DFT results

low-density amorphous structure of InGaZnO4 at 5.53 grams per cubic centimetre, O atom (bonded to 2 In and 1 Zn; 3.16 Å from the defect) at an O vacancy holding two H (charge 0; as two H on metals; the missing O was bonded to 3 In and 1 Ga; nearest metals Ga at 1.9 Å, In at 2.3 Å, In at 2.4 Å, In at 2.8 Å and In at 3.6 Å) by r2SCAN (remark: such values missed their lab check; a learned potential made the glass; includes a lasting rearrangement of the glass) → oxygen-17 quadrupolar coupling C_Q 5.41 MHz, EFG asymmetry parameter η 0.29